1. KNaGdNbO5 (P4/nmm): r²SCAN enthalpy of formation -2.92 eV per atom
2. HgZn4Se5 (R3m): r2SCAN+rVV10 net spin moment 0.00 μB/atom